crystal; symmetry; theory; energy above hull [meV/atom]; cohesive energy [eV/atom]; density [g/cm³]; formation energy with spin-orbit coupling [eV/atom]
RbNaBeI4; P21/m; r2SCAN+rVV10; 15; 2.86; 4.03; -1.176